{"compound": "β-Ga₂O₃", "space_group": "C2/m, No. 12", "system": "vacancy–Ca defect pair (VO–CaGa), CN(O site) = 3 Ga at 1.91 Å on average, CN(Ga site) = 6 O at 2.00 Å on average, total moment 0 μ_B in the +1 charge state and 1 μ_B in the 0 charge state", "method": "r²SCAN", "remark": "one charge is never the lowest (negative U); one vibration describes it poorly; the host also self-traps holes; from an extrapolated curve; such barriers missed their lab check, and real ones can be far lower", "Marcus hole-capture barrier, q = 0 [eV]": 0.01}
{"compound": "(101) surface of α-cristobalite SiO₂ with 4.9 Q³ silanols/nm²", "system": "band of the O-H stretch of hydrogen-bonded OH bonded to Si (the higher in wavenumber of 2 such; one mode per cell) at the reacting site after the step Ge-O-H* + Hf(NMe2)4 → Ge-O-Hf(NMe2)3* + HNMe2 (earlier: GeCl4 binds at O-H and loses Cl as HCl, then H2O replaces the grafted group's Cl with OH, releasing HCl (three times)), computational cell 1.6 nm² in area", "method": "r²SCAN+rVV10", "remark": "such values missed their lab check in r2SCAN+rVV10; the product may have lower forms", "harmonic wavenumber [cm^-1]": 3497, "harmonic wavenumber with deuterium substituted for hydrogen [cm^-1]": 2547}
{"compound": "parallel-stacked bilayer WSi₂N₄ (AbBcBbA BcCaCcB)", "system": "anion sites in capitals, lowest plane first, at a biaxial strain of -4%", "method": "optB86b-vdW", "remark": "not checked against measurements", "interlayer distance between facing atomic planes [Å]": 2.988, "electrostatic potential offset between vacuum plateaus (top minus bottom) [mV]": 87.7, "in-plane rigid-layer mode frequency [cm^-1]": 13.1, "interlayer breathing mode frequency in the rigid-layer approximation [cm^-1]": 27.3, "electrostatic potential offset Δφ of the upper layer relative to the lower (averaged over atomic positions) [mV]": 85.1}
{"compound": "rutile (TiO₂)", "system": "Hg substituting for Ti (HgTi), total spin moment of 0 μB in the 0 charge state and 1 μB in the -1 charge state, with a metastable structure in the 0 charge state", "method": "r²SCAN + one-dimensional multiphonon theory with HSE06 coupling", "remark": "one charge is never the lowest (negative U); depends on the cell's size; the host also self-traps holes; other routes probably dominate; such values missed their lab check badly, and real capture can be far faster", "σp(T = 300 K) for direct multiphonon capture of a hole at a defect of charge -1 [cm²]": 1.7e-19}
{"compound": "reaction SiF₃-H + HF₂⁻ in water with NH₄⁺, breaking the Si-H bond", "system": "3 extra explicit H2O, [preassociated etchant] = 1 M, associative mechanism", "method": "r²SCAN-D4/SMD//B3LYP-D4", "remark": "this method missed its lab check; no saddle was found, so a constrained structure stands in for it", "ΔG at 25 °C from the separated reactants to the first transition state (Si–O bond formation with hydrogen transfer) [kJ/mol]": 29.2}
{"compound": "clean strained-Ge (001) surface (2×1, −3.0% in-plane strain)", "system": "neutral Ga atom on Ge's site, slab model with a 1.20 nm² lateral cell", "method": "RPBE//r²SCAN+rVV10", "remark": "r2SCAN+rVV10 missed its lab check", "sixth-layer segregation energy, referenced to the ninth layer, negative if favourable [eV]": -0.02}
{"compound": "Sc–N bond cleavage in ScCl₂(H₂O)-NHSc(OH)₂(H₂O) (a cluster model of ScN) by HF₂⁻ in aqueous solution", "system": "with 3 extra explicit water molecules and 1 M etchant, route where the new group first attaches to the metal", "method": "ωB97M-V/SMD//B3LYP-D4", "remark": "this method missed its lab check; includes the metal's uptake of water; the metal may hold too few waters; forms with a further bridge, which can be much lower, were left out", "Gibbs free energy of the reactant complex relative to the separated reactants at 25 °C [kJ/mol]": -103.6, "activation free energy from the separated reactants to the first transition state (Sc–F bond formation) at 25 °C [kJ/mol]": -69.4, "Gibbs free energy of the first intermediate (bond intact, new non-water ligand on the metal) relative to the separated reactants at 25 °C [kJ/mol]": -145.6, "Gibbs free energy of TS2 (Sc–F bond formation) relative to the separated reactants at 25 °C [kJ/mol]": -106.1, "free energy of intermediate 2, with the bond unbroken and a new non-aqua ligand on the metal centre, relative to the isolated reactants at 25 °C [kJ/mol]": -173.0, "Gibbs energy ΔG of the post-reactive complex relative to the reactants at infinite separation (25 °C) [kJ/mol]": -237.0}
{"compound": "elementary step Si₃H₈* → SiH₃SiHSiH₃* + H* on the Ni/Si-terminated NiSi(111) surface precovered by 1.3 iPr-amd nm⁻²", "system": "1.54 nm² cell, iPr-amd: N,N'-diisopropylacetamidinate", "method": "harmonic transition-state theory on RPBE//rev-vdW-DF2", "remark": "a lower path, on which other bonds change too, may exist", "log10 γ (reaction probability per gas-phase collision with the surface, no blocking by the layer, 300 °C)": -17.3}